DFT results

BaLa3Ru (Pmmm) | DFT-r2SCAN | mean Bader charge (Ba): 0.57 e | mean Bader charge (La): 0.49 e | mean Bader charge (Ru): -2.04 e
trigonal Ba3 Bi2 Fe1 O9 (P-3m1, no. 164) | r²SCAN+U | electrons per atom (filled shells, Fe 3d): 5.6 | band centre from the Fermi level (filled shells, Fe 3d): -6.62 eV | electrons per atom (filled shells, O 2p): 5.1 | band centre from the Fermi level (filled shells, O 2p): -3.08 eV
monoclinic Mn1 O12 P4 (C2/c, no. 15) | DFT-HSE06 | computed band gap: 1.98 eV
AgWSbO6 (P-31c) | DFT-r2SCAN | quadrupole coupling size (Sb): 23.5 MHz | highest NQR line (Sb): 7.06 MHz | field gradient Vzz (O): 5.29 ×10²¹ V/m² | field gradient's asymmetry (O): 0.76 | quadrupole coupling size (O): 3.27 MHz | highest NQR line (O): 0.901 MHz